crystal	symmetry	system	functional	remark	result	expt.
Rb₂SnO₃	Cmcm	-	r2SCAN+rVV10	-	modulus of rigidity 19 GPa; Young's modulus of elasticity 52 GPa	-
CuCrSnS4	Imma	gap: HSE06, wavelength: 248, period: 100, width: 30, height: 200	Meep, on r2SCAN with the gap of HSE06	-	wire grid polarizer contrast ratio at 248 nm 53.5 dB; WGP transmittance at 248 nm 32 %	-
GeCl₄	P2₁/c	-	r2SCAN+rVV10	-	E_f -1.16 eV/atom	-
U₂PtC₂	I4/mmm	-	DFT-r2SCAN	-	volume per atom 15.9 Å³/atom	-
Hf₃C₂O	C2/m	-	DFT-r2SCAN	-	volume per atom 12.3 Å³/atom	-
MnOs	Pm3̄m	-	DFT-r2SCAN	-	mass per unit volume 15.13 g/cm³; decomposition energy (negative if stable) 56 meV/atom; E_coh per atom 5.73 eV/atom; density of states at the Fermi level 0.43 per eV per atom	-
Ba3Sc2O5Br2	I4/mmm	-	HSE06+D3	-	volume per atom 18.3 Å³/atom	-
HoB	Cmcm	-	optB86b-vdW	4f moments left out	net spin moment 0.00 μ_B/atom	-
Ti2V3C4	C2/m	-	DFT-r2SCAN	-	CIELAB chroma 5; lightness index L* 76; CIE b* 4; minimum plasma frequency over polarization directions 3.22 eV; Ep,mid/Ep,max of the three principal plasma energies 0.89; solar absorptance of a flat surface 47 %	-
Cu₂ZnGeSe₄	I4̄	-	DFT-r2SCAN	-	net spin moment 0.00 μ_B/atom	-
Li2Cu7Ga3	I4/mmm	-	linear response in r2SCAN	-	λ 0.37	-
Cs₃AuO	P6₃/mmc	-	DFT-r2SCAN	-	calculated band gap 1.72 eV	-
Tl3TaO4	Imm2	-	r2SCANh	-	E_f -1.77 eV/atom	-
BiAsS₃	P2₁/c	-	a photodiode's simulation (drift-diffusion, with HSE06's gap and carriers and r2SCAN's spectrum)	-	efficiency-bandwidth product 0.00 GHz; photodiode quantum efficiency (QE) at 980 nm 0.00 %	-
Ba3ThTe7	Imm2	-	DFT-HSE06	-	calculated band gap 0.74 eV	-
SrErCd₄	P6/mmm	-	DFT-r2SCAN	4f levels left out	calculated band gap 0.00 eV	-
InSbSe	Pm	-	r2SCAN+rVV10	-	E_exf per unit area 15.9 meV/Å²	-
Ca₅Sb₂Te₂	Cmce	-	DFT-HSE06	-	volume per atom 31.6 Å³/atom	-
padmaite (BiPdSe)	-	-	DFT-PBEsol	-	modulus of rigidity 31 GPa; Young's modulus of elasticity 84 GPa	-
OsSbSe	P2₁/c	-	Boltzmann equation in r2SCAN+rVV10	-	r2SCAN BTE coherent share of κ_lat at 300 K 0.41 %; highest-to-lowest directional ratio of lattice thermal conductivity κl at 300 K obtained by solving the BTE with r2SCAN force constants 1.22; lattice thermal conductivity along the least conductive direction at 300 K (BTE, r2SCAN) 21.15 W/mK; ⟨Γ/ω⟩ (phonon BTE, r2SCAN, 300 K) 0.23 %; average lattice thermal conductivity at 300 K (r2SCAN+rVV10) 23.1 W/mK	-
A-site-ordered perovskite LaCu₃Cr₄O₁₂	-	-	r2SCAN+U	-	calculated band gap 0.56 eV	-
CaYO(BO₃)	Pnma	temperature: 300	Boltzmann equation in PET-MAD, on a structure that the potential relaxed and DFT didn't	-	coherence (tunnelling) conductivity normalised to total κL at 300 K (BTE, MLIP force constants) 9.56 %; τ_4ph⁻¹/τ_tot⁻¹ for heat-carrying phonons at T = 300 K (machine-learned potential, Boltzmann equation) 11.2 %; MFP below which phonons contribute 50% of κ_lat at 300 K (ML potential, BTE) 16.2 nm; MLIP lattice thermal conductivity in the a direction at 300 K from the phonon BTE 3.19 W/mK; lattice contribution to the thermal conductivity along b at 300 K (Boltzmann transport, ML interatomic potential) 6.63 W/mK; lattice thermal conductivity κL in the c direction at 300 K from the phonon BTE with a machine learning interatomic potential 2.91 W/mK	-
Ga₂Se₅	I4/m	-	DFT-HSE06	-	calculated band gap 2.33 eV	-
Y₂Se(101̄1) surface	R3̄m	-	DFT-r2SCAN	-	surface energy γ 0.83 J/m^2	-
UNiAs₂	P4/nmm	-	r2SCAN, with independent particles	-	k (film, λ = 365 nm) 2.31; index of refraction of the film at 365 nm 2.77	-
Ni₃Si	P6₃/mmc	-	DFT-r2SCAN	-	E_f -0.41 eV/atom	Ni3Si (L12, Pm-3m): formation enthalpy -148.5 kJ/mol
Hg₂BeTe₃	Cmc2₁	temperature: 300	DFT-PBEsol	-	PBEsol phonon thermal conductivity in the c direction at 300 K from the Boltzmann transport equation 1.36 W/mK	-
Sc3Al5O12	Ia-3d	-	HSE06+D3	-	E_f -3.42 eV/atom	-
Ba3W2O9	R-3c	-	strained cells' stresses (r2SCAN)	-	longitudinal (P-wave) modulus fed into AMSET 111 GPa	-
Li₂ZrN₂	P3̄m1	-	rev-vdW-DF2	-	volume per atom 10.1 Å³/atom	-
YbSn₃	Pm3̄m	-	the Boltzmann equation for a metal (r2SCAN, scaled by Ziman's formula, with PBEsol's spin-orbit correction)	-	electron-phonon resistivity at 77 K in the Ziman approximation 3.91 μΩ·cm	-
SnSeS	P2₁/c	temperature: 300, mass of: Sn, mass: 72.6	Boltzmann equation in r2SCAN+rVV10, with Sn's mass set to 72.6	-	Tr(κph)/3 at T = 300 K from the phonon Boltzmann equation at the r2SCAN level, with one atomic species assigned a different mass 1.33 W/mK; lattice thermal conductivity along the most conductive direction at 300 K (BTE, r2SCAN, atomic mass of one element changed) 1.98 W/mK; r2SCAN BTE phonon thermal conductivity κph in the direction of poorest heat conduction at 300 K, with one element assigned a different mass 0.83 W/mK; lattice thermal conductivity anisotropy κ_max/κ_min at 300 K with one element's mass changed (BTE, r2SCAN) 2.39; mean phonon thermal conductivity of the isotopically pure crystal at 300 K from the Boltzmann transport equation in r2SCAN, with the mass of one element altered 1.35 W/mK; mean fractional linewidth ⟨Γ/ω⟩ at T = 300 K from the phonon BTE (r2SCAN, one element assigned a different mass) 1.77 %	-